At the HSE level, an O vacancy near the interface of Al2O3 on In-terminated InAs(001) (0.4 Å into the amorphous Al2O3 from interface 1, the upper cation-terminated (001) face of InAs against Al2O3) (remark: one site in one model; shallow levels aren't counted; includes a wider rearrangement of the stack; a lower structure may be missing) shows an equilibrium defect charge state across the full band gap of InAs of 2 e.